Calculated properties

Calculations on Mn on Ga's site next to interstitial F in wurtzite GaN [P63mc] (charge +1, spin 1, about Cs symmetry, nucleus: Ga with 4 N at 1.93 to 1.98 Å, 3.23 Å from the atom with the most spin, mean of 2 alike) with HSE06 (remark: may be spin-contaminated) yield a ⁶⁹Ga quadrupole coupling constant of 20.5 MHz, a η$_{EFG}$ of 0.11, a spin-up minus spin-down electron count in the atom's Voronoi cell of 0.004 electrons, a net s-electron spin within the atom's projector augmented-wave sphere of 0.004 electrons, an integrated p spin density inside the atomic PAW sphere of 0.003 electrons and a d-orbital spin population in the atom's PAW sphere of -0.003 electrons.